tetragonal Zr2N(001) slab (I41/amd), film thickness 7.1 Å by MS1 (remark: doubtful: it includes the strain energy of another functional's geometry) → γ_surf 1.71 J m-2
tetragonal BaRhIrSn2(100) slab (I-4m2), film thickness 8.9 Å by r2SCAN+SOC → γ_surf 0.97 J m-2
Co2ZnSn4 (R-3m), (10-11) surface, 7.2 Å film by HSE (remark: doubtful: it includes the strain energy of another functional's geometry) → γ_surf 0.97 J m-2
hexagonal Ti2Al(10-10) slab (P-62m), film thickness 17.3 Å by HSE (remark: doubtful: it includes the strain energy of another functional's geometry) → γ_surf 1.91 J m-2
tetragonal Hf5TaFe4(110) slab (P4/mmm), film thickness 6.6 Å by GGA-PBEsol → γ_surf 2.38 J m-2
rhombohedral Ba2MgAu(11-20) slab (R3m), film thickness 9.5 Å by GGA-PBEsol → γ_surf 0.47 J m-2
tetragonal ordered In0.5Ga0.5Sb(110) slab (I-42d), film thickness 11.2 Å by PET-MAD-S 1.6+D3(BJ) (machine-learned potential) → γ_surf 0.63 J m-2
orthorhombic Cd2ZnSe3(010) slab (Imm2), film thickness 6.3 Å by PET-OMAD-S (machine-learned potential) → γ_surf 0.38 J m-2
rhombohedral Cr2Rh2C(10-11) slab (R-3m), film thickness 4.7 Å by GGA-PBEsol → γ_surf 2.66 J m-2
monoclinic Ca3PdCu(010) slab (P21/m), film thickness 4.2 Å by HSE (remark: doubtful: it includes the strain energy of another functional's geometry) → γ_surf 0.58 J m-2
CaCu9Cd2 (P4/mbm), (100) surface, 8.3 Å film by DFT-LDA (remark: doubtful: it includes the strain energy of another functional's geometry) → γ_surf 1.93 J m-2
orthorhombic CdNiF4(100) slab (Cmmm), film thickness 10.4 Å by HSE → γ_surf 0.60 J m-2
HgSe (Pmn21), (100) surface, 7.9 Å film by r²SCAN (remark: doubtful: it includes the strain energy of another functional's geometry) → γ_surf 0.00 J m-2
orthorhombic SrCa2Te3(010) slab (Immm), film thickness 6.4 Å by SevenNet-0 (machine-learned potential) → γ_surf 0.24 J m-2
tetragonal Zr8Au(100) slab (I4/mmm), film thickness 14.3 Å by EAM (force field) → γ_surf 1.49 J m-2
YPdAl (Pnma), (001) surface, 15.3 Å film by r²SCAN → γ_surf 1.53 J m-2
trigonal Ru3CuAl2(11-20) slab (P-3m1), film thickness 4.2 Å by HISS (remark: doubtful: it includes the strain energy of another functional's geometry) → γ_surf 2.35 J m-2
rhombohedral RbAgF2(10-10) slab (R-3m), film thickness 4.7 Å by r²SCAN (remark: doubtful: it includes the strain energy of another functional's geometry) → γ_surf 0.30 J m-2
orthorhombic Fr4RbBr5(100) slab (Immm), film thickness 7.7 Å by SCAN+rVV10 (remark: doubtful: it includes the strain energy of another functional's geometry) → γ_surf 0.23 J m-2
rhombohedral Mn2Fe2Co(0001) slab (R-3m), film thickness 9.9 Å by GGA-PBEsol → γ_surf 3.01 J m-2
tetragonal Rh2Zn(001) slab (I4/mmm), film thickness 5.5 Å by GGA-PBEsol → γ_surf 3.00 J m-2
cubic ZrB12(001) slab (Fm-3m), film thickness 7.4 Å by sX-LDA (remark: doubtful: it includes the strain energy of another functional's geometry) → γ_surf 4.34 J m-2
RbAlSbH (R3m), (11-20) surface, 13.1 Å film by GGA-PBEsol → γ_surf 0.38 J m-2
trigonal RhCu2(0001) slab (P-3m1), film thickness 6.3 Å by GGA-PBEsol → γ_surf 1.88 J m-2